First-principles data

At the RPBE//r²SCAN+rVV10 level, the reaction C5H5* → C5H4* + H* (ligand's decomposition on a metal; following CpH → C5H5* + H) on bare Al(111) (1.10 nm² cell) (remark: not checked against measurements) shows an energy change of the reaction of 0.99 eV and a ΔEr (product at best site found) of 0.94 eV. According to rev-vdW-DF2, H loss from CH3* to give CH2* and H* on the Si-terminated (111) facet of NiSi2 already carrying 15.6 Si adatoms per nm² (slab area 1.15 × 10⁻¹⁴ cm² per cell) (remark: the barrier may be too high, as the path starts above the reactants' lowest state; the surface itself rearranges) has a dTS(C-H), breaking bond of 1.89 Å, an imaginary frequency of the transition state (magnitude, rigid slab) of 781 1/cm, a net Bader charge on the adsorbate in the activated complex of -1.28 e and a ZPE difference between transition state and initial state of -0.20 eV. According to HSE06 ΔSCF on r²SCAN geometries, an O atom (neighbours Zn at 2.06 Å (which has 4 O), Zn at 2.08 Å (4 O), In at 2.13 Å (4 O), In at 2.17 Å (5 O); 2.64 Å from the defect) at an O vacancy holding one H (charge +1; as H on metal; the missing O was bonded to 1 In and 3 Zn; nearest metals Zn at 1.7 Å, Zn at 2.2 Å, In at 2.2 Å, Zn at 2.5 Å and Zn at 3.2 Å) in amorphous In-Zn-O with In:Zn = 1:3 (remark: not checked against measurements; a learned potential made the glass; without the cell's charged background, about 0.2 eV higher per unit of positive charge) has an O 1s XPS binding energy shift vs. the mean over O atoms in the defect-free film of 0.60 eV. According to HSE06-D3(BJ)//r²SCAN+rVV10 with a CCSD(T) cluster correction, the reaction O-SiMe2Cl* + H2O → O-SiMe2(OH)* + HCl (co-reactant's ligand exchange; following O-H* + SiMe2Cl2 → O-SiMe2Cl* + HCl; the grafted Si is bonded to one O of the surface) on α-cristobalite SiO2(101) with 4.9 single silanols per nm² (1.63 nm² cell) (remark: not checked against measurements) has an energy change on reactant adsorption (adsorbed minus separated) of -0.70 eV, a ΔE_rxn (separated reactants → separated products) of -0.18 eV, a ΔE_rxn from separated reactants to products still adsorbed on the surface of -0.59 eV and a ΔE for desorption of the volatile product of 0.41 eV. According to r²SCAN, interstitial Ni in amorphous Si4O5N2 (EF = (E_VBM + E_CBM)/2) (remark: not checked against measurements; a learned potential made the glass) has a stable charge state q of 0.00 e. At the DD-PBE0 + transition-state theory with r²SCAN prefactors level, an O vacancy capturing one H in amorphous In-Ge-O (In:Ge = 5:1) (site mean) (remark: a learned potential made the glass; not checked against measurements; in r2SCAN it would probably ionise first at some sites) shows a log10 rate constant (s⁻¹) at 100 °C for M–H → M′–H transfer over the lowest barrier, q = +1 of -6.5, a log10 rate constant (s⁻¹) at 250 °C for M–H → M′–H transfer over the lowest barrier, q = +1 of -1.0 and a log10 rate constant (s⁻¹) at 400 °C for M–H → M′–H transfer over the lowest barrier, q = +1 of 2.0. According to HSE06 (partly with r²SCAN force constants) + T-matrix and Boltzmann transport, the Pb_Ga defect in alpha-gallium nitride (q = -1, defect density 1×10²⁰ cm⁻³, without phonon-carrier scattering) (remark: the same calculation in r2SCAN missed its lab check on dopants that give free carriers; the defect's scattering is probably a little low) has a κL (⊥ c, 300 K) of 77.9 W/m·K and a lattice contribution to the thermal conductivity in the c direction at 300 K of 73.9 W/m·K. According to LC-ωPBE-D3(BJ)/SMD//B3LYP-D4, the aqueous reaction of H3PO4 with Si(NH2)(OH)2–NH2 (a molecular model of silicon nitride) to cleave the Si–N linkage (associative pathway, 3 additional explicit waters, etchant concentration 1 mol/L) (remark: this method missed its lab check) has a ΔG(IM2) relative to isolated reactants (adduct, T = 25 °C) of -20.2 kJ/mol and a G_rel of the 3rd intermediate (adduct, T = 25 °C, zero at isolated reactants) of -70.7 kJ/mol. According to r²SCAN+rVV10, GaMe3 adsorbed on GaAs(110), with one OH on each top Ga and one H on each top As (associative (non-dissociative) adsorption at 0.74 nm⁻²) (remark: not checked against measurements; the surface is metastable, as it has a lower form; at best metastable, as a reacted form is lower in r2SCAN+rVV10) has an adsorption energy (negative if bound) of -1.10 eV. At the RPBE ΔSCF on r²SCAN+rVV10 geometries level, a C atom (bonded to 3 H and C) of intact adsorbed EtOH on pristine Pt(111) (coverage 0.94 × 10¹⁴ cm⁻²) shows a C 1s binding energy (referenced to the Fermi level, calibrated to one measured line) of 284.15 eV. According to PBEsol on rescaled r²SCAN geometries, a free-standing 0.64 nm diameter [10-10] nanowire of Pd2Al3 in P-3m1 (15 atoms per repeat, as Al9Pd6) (remark: partly reconstructed from the ideal cut) has a g(EF), electronic density of states per atom at the Fermi level of 0.492 states/(eV atom). According to LC-ωPBE-D3(BJ)/SMD//B3LYP-D4, the aqueous cleavage of the Si-N bond of Si(OH)3-N(SiH3)2 (a cluster model of silicon nitride) by water (helped by acetic acid) (3 further explicit waters, etchant at 1 mol/L, associative path) (remark: this method missed its lab check; ωB97M-V's Si-N barriers are far below those from measured etch rates) has a maximum Gibbs energy rise from the reactants or any minimum to a later transition state at 25 °C of 78.6 kJ/mol and a per-bond log10 TST rate (rate in s⁻¹) for 1 M etchant at T = 25 °C of -1.0.